DFT results

Within r2SCAN, a Si dangling bond (backed by three Si) with added F near the interface of SiO2 on Si(001) (model 3) (0.9 angstroms inside the silicon from interface 2) (remark: one site in one model; the site was built around H, so may be tight; a lower structure may be missing; not checked against measurements) is found to have a binding energy (positive if bound) relative to interstitial F 8.1 Å into the Si (Fermi level at the VBM of Si) of 2.37 eV, a binding energy (positive if bound) relative to interstitial F 8.1 Å into the Si (Fermi level at mid-gap of Si) of 2.75 eV and a binding energy (positive if bound) relative to interstitial F 8.1 Å into the Si (Fermi level at the CBM of Si) of 2.84 eV.